DFT results

Compound & Symmetry & Case & Method & Remark & Result & measured \\
\hline
SnSi$_7$ & Cmm2 & - & GGA-PBE & - & volume 23 Å³ per atom & - \\
Sn2Ge3Se2TeS2 & Cm & - & GGA-PBEsol & - & mean electron mass 0.16 electron masses & - \\
In2GaN3 & P3m1 & - & PET-OMat-S+D3(BJ) (machine-learned potential) & - & energy of formation -0.2 eV per atom & - \\
NaCl & - & - & r²SCAN & doubtful: it includes the strain energy of another functional's geometry & energy of formation -2.1 eV per atom & formation enthalpy -411.3 kJ/mol (cubic, 298 K) \\
Fe$_2$AsCl & - & 2D sheet & GGA-PBEsol & doubtful & work function 5.3 eV & - \\
ScGaTa$_2$O$_8$ & Cm & - & SevenNet-0 (machine-learned potential) & - & energy of formation -2.7 eV per atom & - \\
CuAu-ordered Ga2SbAs & P-4m2 & - & GGA-PBEsol & - & elastic Debye temperature 282.0 K & - \\
InGa$_2$Sb$_3$(11-20) & P3m1 & film thickness 8.8 Å & revPBE+D3 & - & ionization potential 4.4 eV & - \\
MgZn2-type BaMg$_2$(10-10) & - & film thickness 5.6 Å & LDA & - & work function 2.7 eV & - \\
Pt$_3$SSe$_3$Te$_2$ & P3m1 & point defect Se$_{\mathrm{Te}}$ (q = 0) (site 2 of 2), 36-atom host supercell, chemical potentials taken from the elemental phases & MACE-MPA-0 (machine-learned potential) & doubtful: it includes the strain energy of another functional's geometry & defect formation energy -0.2 eV & - \\
PbSnSTe & R3m & (11-20) surface, 8.8 Å film & r²SCAN & - & electron affinity 3.6 eV & - \\
Ti4PdPt3Sn4 & P-43m & - & AM05 & doubtful: it includes the strain energy of another functional's geometry & energy of formation -0.7 eV per atom & - \\
CsKF$_2$ & P4/mmm & - & GGA-PBEsol & - & elastic constant C33 56.89 GPa; elastic constant C44 9.26 GPa; Poisson's ratio (Hill average) 0.302; longitudinal speed of sound in a polycrystal 3.467 km/s; transverse speed of sound in a polycrystal 1.848 km/s; elastic Debye temperature 216.0 K & - \\
Si3C2Ge & I-4m2 & (100) surface, 9.8 Å film & PET-OMAD-S (machine-learned potential) & - & surface energy 1.3 J/m² & - \\
NbW$_2$MoS$_8$ & P-6m2 & - & SCAN & doubtful: it includes the strain energy of another functional's geometry & energy of formation -1.0 eV per atom & - \\
InGa$_3$Sb$_3$As & Amm2 & - & GGA-PBE & - & bulk modulus 47 GPa & - \\
AlGa$_3$P$_3$As & Amm2 & - & r²SCAN & doubtful: it includes the strain energy of another functional's geometry & energy of formation -0.6 eV per atom & - \\
Ti$_2$ZrNbGe$_2$Si$_6$ & C222 & - & GGA-PBEsol & - & mean distance from Zr to its 10 nearest neighbours 2.758 Å & - \\
Si$_7$Sb & R3m & small pair separation & r²SCAN & - & shortest distance between the two Sb atoms 2.787 Å & - \\
Zr$_2$SnGeO$_8$ & Immm & - & SevenNet-l3i5 (machine-learned potential) & - & elastic Debye temperature 563.9 K & - \\
defect chalcopyrite CdGa2Te4 & I-4 & neutral Cd vacancy, 35-atom cell & GGA-PBE & - & mean outward shift of the defect site's first shell of neighbours -0.308 Å; largest shift of a host atom 0.345 Å & - \\
YSc$_2$InN$_4$ & I-4m2 & - & PET-MAD-S 1.6 (machine-learned potential) & - & volume 13 Å³ per atom & - \\
CdSn$_2$O$_3$(100) & C2/m & film thickness 4.6 Å & GGA-PBE & - & ionization potential 4.4 eV & - \\
SrBi2O6 & P-31m & Cl substituting for O, 1 in 18 & GGA-PBEsol & - & substitution energy 0.8 eV & - \\
MgCdZnO3 & P1 & Br substituting for O (next to 1 Cd and 3 Mg), 1 in 12 & WC & doubtful: it includes the strain energy of another functional's geometry & substitution energy 2.8 eV & - \\
TiIn(110) & P4/mmm & film thickness 6.3 Å & GGA-PBE & - & density of states within about 0.2 eV of the Fermi level 1.437 states/eV per atom & - \\
WC-type MoN & P-6m2 & (11-20) surface, 4.3 Å film & r²SCAN & - & work function 4.0 eV & MoN (phase not stated): work function 5.33 eV (capacitor top electrode material) \\
natrite (Na$_2$CO$_3$) & - & - & r²SCAN & doubtful: it includes the strain energy of another functional's geometry & energy of formation -1.9 eV per atom & formation enthalpy -1131 kJ/mol (298 K) \\
HfZrN$_2$(11-20) & P-6m2 & film thickness 4.7 Å & PET-OMAD-S (machine-learned potential) & - & surface energy 2.5 J/m² & - \\
In2SeS & P63mc & sheet, 3 layers & PBE+D3(BJ) & - & calculated band gap 1.0 eV & - \\
D011 NiAl$_3$ & - & point defect Ga$_{\mathrm{Al}}$ (9-fold site), dopant: Ga, 4.17% & optB88-vdW & - & density of states within about 0.4 eV of the Fermi level 0.291 states/eV per atom & - \\
Ge$_3$Si & P-4m2 & point defect Ga$_{\mathrm{Si}}$, 1 of 16 replaced & LDA & doubtful: it includes the strain energy of another functional's geometry & substitution energy 0.0 eV & - \\